HSE06 (relaxed in HSE06) predicts that (H₂)_i in a-Ga₂O₃ (remark: a learned potential made the glass; not checked against measurements) has a standard deviation over void-adjacent sites of the lowest single-step barrier for H₂ dissociation into a metal-bound H and a hydroxyl in charge state 0 of 0.34 eV and a std. dev. among sites neighboring voids of the lowest single-hop Ea for H₂ migration (charge 0) of 0.23 eV.